DFT results

Task: estimate the PBEsol+DMFT result for CaMn2P2 (P-3m1, trigonal) (+0.75% [0001] uniaxial strain).
Answer: largest persistent d-electron local moment in the paramagnet 2.943 μB and maximum equal-time d-shell moment 3.257 μB

Q: What does MS1 give for Ga3B2P5 (Imm2)?
A: The electron effective mass is 0.32 m_e.

Task: estimate the optB86b-vdW result for Zr2VMn (R-3m, rhombohedral) (in the unit cell of Zr2VW).
Answer: net spin moment 0.00 Bohr magnetons per atom

Q: What does PET-OMat-S (machine-learned potential) give for Na2SnGeCl6 (R3, rhombohedral) (-1.5% [1-100] uniaxial strain)?
A: The average volume per atom is 31.2 Å^3/atom.

Task: estimate the MACE-MPA-0 (machine-learned potential) result for Rh5Pb (R32, rhombohedral).
Answer: elastic stiffness coefficient c44 51.44 GPa, Poisson's ratio (Hill) 0.352, polycrystalline P-wave velocity 4.667 km/s, transverse sound velocity vt of the polycrystalline aggregate 2.229 km/s and Debye characteristic temperature from elastic data 300.4 K

Task: estimate the DFT-HSE06 result for YCuAl5 (P4/mmm, tetragonal).
Answer: calculated band gap Eg 0.00 eV

Q: What does HSE12 give for SnGeO2 (P4mm, tetragonal)?
A: The calculated Eg (direct) is 3.033 eV.

Task: estimate the DFT-r2SCAN result for EuMoCoP2 (I-4m2, tetragonal) (in the unit cell of EuFeCoP2).
Answer: density of states N(E) averaged over approximately EF ± 0.2 eV 0.730 states/eV per atom, spin polarisation of the electronic states near the Fermi level 17.04 % and largest atomic spin magnetic moment 6.804 μB

Q: What does DFT-PBEsol give for TiMo2Pt (F-43m, cubic)?
A: The elastic stiffness coefficient c44 is 87.81 GPa, the isotropically averaged Drude plasma energy is 4.687 eV, the orientation-averaged ρλ product is 6.867 10⁻¹⁶ Ω m², the Poisson's ratio (Hill) is 0.389, the polycrystalline P-wave velocity is 5.191 km/s and the transverse sound velocity vt of the polycrystalline aggregate is 2.216 km/s.

Q: What does DFT-r2SCAN give for AgCd2BO4 (I-42m, tetragonal)?
A: The frequency of the lowest Γ-point optical mode (negative values denote imaginary frequencies) is 51.77 cm^-1.

Q: What does DFT-PBEsol give for Ir4Cd4AlB (C2/m, monoclinic) (in the unit cell of Ir4In4AlB)?
A: The density of states N(E) averaged over approximately EF ± 0.2 eV is 0.373 states/eV per atom.

Task: estimate the rVV10 result for MgB2F8 (C2/m, monoclinic).
Answer: average distance between B and its 4 nearest neighbours 1.419 Å

Task: estimate the rVV10 result for InCl2I (C2/m).
Answer: frequency of the lowest Γ-point optical mode (negative values denote imaginary frequencies) -26.09 cm^-1

Task: estimate the PBEsol+DMFT result for NbHfCN (I-4m2, tetragonal).
Answer: calculated band gap Eg 0.00 eV

Task: estimate the SG4 result for HfPS (P4/nmm, tetragonal).
Answer: elastic stiffness coefficient c33 217.5 GPa, elastic stiffness coefficient c44 71.91 GPa, Poisson's ratio (Hill) 0.303, polycrystalline P-wave velocity 5.187 km/s, transverse sound velocity vt of the polycrystalline aggregate 2.756 km/s and Debye characteristic temperature from elastic data 364.8 K

Q: What does DFT-r2SCAN give for Na2Hf2O5 (C2/m, monoclinic) (under uniaxial strain of +1.5% in the [100] direction, other dimensions fixed)?
A: The ⟨dNN⟩ is 2.017 Å, the minimum first-shell distance around O is 1.875 Å and the longest O–neighbour distance in the first coordination sphere is 2.625 Å.

Q: What does HSE06+D3(BJ) give for VSSe (P3m1)?
A: The net spin moment is 0.33 Bohr magnetons per atom.

Q: What does DFT-HSE06 give for Y4ZrAl5 (P4/mmm, tetragonal)?
A: The density of states N(E) averaged over approximately EF ± 0.2 eV is 0.469 states/eV per atom.

Q: What does DFT-r2SCAN give for Pt4NiPd3Si4 (I-42m, tetragonal) (remark: without LO-TO splitting)?
A: The highest-frequency Γ mode without LO–TO splitting is 462 cm^-1.

Q: What does PBEsol+D3(BJ) give for MgZnSn2As4 (Pc, monoclinic)?
A: The formation enthalpy is -0.12 eV/atom.

Task: estimate the evGW0@r2SCAN result for Ca2Y4SO7 (R3m) (on the lattice of Ca2In4SO7).
Answer: calculated band gap Eg 5.66 eV

Q: What does HSE03 give for Ru2PtAl3 (Cmmm) (at 1.5 GPa)?
A: The frequency of the lowest Γ-point optical mode (negative values denote imaginary frequencies) is 113.7 cm^-1.

Q: What does WC give for Ca2MgSe3 (P-3m1, trigonal)?
A: The electron effective mass is 0.41 m_e.

Task: estimate the HSE12s result for Ti3C2N (P-3m1, trigonal) (in the unit cell of Zr3C2N).
Answer: density of states N(E) averaged over approximately EF ± 0.2 eV 0.223 states/eV per atom

Task: estimate the DFT-HSE06 result for wurtzite SiGe.
Answer: lattice parameter along the a axis 3.909 Å, unit-cell parameter c 6.457 Å, calculated density 3.914 g/cm^3, ⟨dNN⟩ 2.399 Å and average distance between Ge and its 4 nearest neighbours 2.403 Å

Task: estimate the DFT-PBEsol result for Ta3B2 (P4/mbm).
Answer: average volume per atom 12.4 Å^3/atom

Q: What does DFT-HSE06 give for AuAl (P-6m2)?
A: The calculated band gap Eg is 0.00 eV.
As measured, AuAl (phase not stated) has a band gap of 0 eV (metallic, no gap).

Task: estimate the DFT-HSE06 result for SiO2 (Cc) (+1.6% biaxial strain in the (010) plane, other dimensions held).
Answer: calculated band gap Eg 7.44 eV
In experiments on unstrained SiO2 (phase not stated), the band gap is 9.0 eV (indirect).

Task: estimate the PET-MAD-S 1.6 (machine-learned potential) result for LiLaTe2 (R-3m, rhombohedral).
Answer: elastic stiffness coefficient c44 11.72 GPa, Poisson's ratio (Hill) 0.280, polycrystalline P-wave velocity 3.190 km/s, transverse sound velocity vt of the polycrystalline aggregate 1.764 km/s and Debye characteristic temperature from elastic data 185.2 K

Q: What does MS2 give for Ga3Al2BAs6 (P3m1, trigonal)?
A: The average volume per atom is 21.4 Å^3/atom.

Q: What does DFT (LDA) give for V2GaC (R3m, rhombohedral)?
A: The density of states N(E) averaged over approximately EF ± 0.2 eV is 0.536 states/eV per atom and the average vF is 3.185 10⁵ m/s.

Q: What does r2SCAN+SOC give for BaMgAu2Al2 (P-3m1, trigonal)?
A: The formation enthalpy is -0.65 eV/atom.